Simulation summary

Formula & Space group & Case & Method & Difference in total cell magnetic moment (with minus without one interstitial B atom) [μB] \\
\hline
cubic Zr$_{3}$ScN$_{4}$ & Pm$\bar{3}$m, cubic & B$_{i}$ defect & DFT (r2SCAN) & 0.00 \\
monoclinic Nb$_{5}$ZrC$_{6}$ & C2/m, monoclinic & B$_{i}$ defect & DFT (r2SCAN) & 0.00 \\